Simulation summary

[r²SCAN+U] MgGe4V2O12 (#1): V_zz(Mg) = 1.46 ×10²¹ V/m², asymmetry parameter of the electric field gradient at Mg = 0.54, magnitude of e²qQ/h at the Mg site = 7.03 MHz, frequency of the uppermost Mg NQR line = 2.01 MHz
[r2SCAN] LaZrPd2Sb2 (#164): V_zz(La) = -4.83 ×10²¹ V/m², asymmetry parameter of the electric field gradient at La = 0.02, magnitude of e²qQ/h at the La site = 24.0 MHz, frequency of the uppermost La NQR line = 5.15 MHz, V_zz(Zr) = -0.49 ×10²¹ V/m², asymmetry parameter of the electric field gradient at Zr = 0.03